crystal, case, method, remark, result
gaseous Ru(OH)2, name: dihydroxoruthenium, ωB97M-V//ωB97X-D3(BJ), -, Ru 5s component of the MO hosting the attached electron after geometry relaxation of the anion 55 %; Ru 4d component of the MO hosting the attached electron after geometry relaxation of the anion 40 %; O 2p component of the MO hosting the attached electron after geometry relaxation of the anion 4 %; root-mean-square radius of the excess electron's orbital at the optimized anion geometry 1.8 Å
gaseous Ru(O2CH), name: (formato)ruthenium, ωB97M-V//ωB97X-D3(BJ), -, Ru 5s component of the MO hosting the attached electron after geometry relaxation of the anion 77 %; O 2p component of the MO hosting the attached electron after geometry relaxation of the anion 5 %; excess-electron MO fraction outside the free atoms' occupied AO shells (optimized anion) 14 %; root-mean-square radius of the excess electron's orbital at the optimized anion geometry 2.3 Å
gaseous RuH, name: ruthenium monohydride, ωB97M-V//ωB97X-D3(BJ), spin-contaminated, Ru 5s component of the MO hosting the attached electron after geometry relaxation of the anion 76 %; Ru 4d component of the MO hosting the attached electron after geometry relaxation of the anion 14 %; excess-electron MO fraction outside the free atoms' occupied AO shells (optimized anion) 8 %; root-mean-square radius of the excess electron's orbital at the optimized anion geometry 2.6 Å
gaseous Ru(C6H6), name: (benzene)ruthenium, ωB97M-V//ωB97X-D3(BJ), -, Ru 5s component of the MO hosting the attached electron after geometry relaxation of the anion 81 %; excess-electron MO fraction outside the free atoms' occupied AO shells (optimized anion) 15 %; root-mean-square radius of the excess electron's orbital at the optimized anion geometry 2.9 Å
gaseous Ru(N2), name: (dinitrogen)ruthenium, ωB97M-V//ωB97X-D3(BJ), spin-contaminated, Ru 5s component of the MO hosting the attached electron after geometry relaxation of the anion 82 %; Ru 4d component of the MO hosting the attached electron after geometry relaxation of the anion 9 %; excess-electron MO fraction outside the free atoms' occupied AO shells (optimized anion) 7 %; root-mean-square radius of the excess electron's orbital at the optimized anion geometry 2.5 Å